Simulation summary

[r²SCAN] intermetallic BaGa3Al (I4mm): N(E) within ~0.2 eV of EF = 0.260 states/eV per atom
[HSE06] hafnium zinc carbide Hf2ZnC (R-3m), (11-20)-oriented surface, 6.5 Å film: N(E) within ~0.2 eV of EF = 0.525 states/eV per atom